Computed values

HISS run on AgAuS2 in C2/m, (010) slab, 5.4 Å film finished: work function = 5.73 eV
HSE run on FrIBrCl in R3m, Se-for-I substitution (Se(I)), 1 in 8 finished: calculated widest gap near the Fermi level = 1.259 eV, net spin moment of the cell = 1 μB, largest spin moment on one atom = 0.501 μB